Computed values

formula; space group; system; theory; semi-local DFT electron affinity (EA) [eV]; ionisation energy I at the semilocal level [eV]
(100) TaRbSBr4 surface; C2, no. 5; -; r2SCAN+rVV10; 4.79; 6.97
(101) CoSi3P3 surface; P2_1, no. 4; -; r2SCAN+rVV10; 4.17; 5.66
La2TiO5; Pnma; (210) surface; DFT (r2SCAN); 2.06; 5.97
(11-20) AlCdSbTe surface; R3m, no. 160; -; r2SCAN+rVV10; 3.41; 5.13